Simulation summary

* Al$_{2}$In$_{2}$GaP$_{5}$ (space group #6): GFN1-xTB (tight binding) energy of mixing from In4GaP5 and Al4GaP5 in the R3m structure -149.4 meV/atom
* AlIn$_{3}$GaP$_{5}$ (space group #6): HSE03 (remark: doubtful: it includes the strain energy of another functional's geometry) energy of mixing from In4GaP5 and Al4GaP5 in the R3m structure 6.071 meV/atom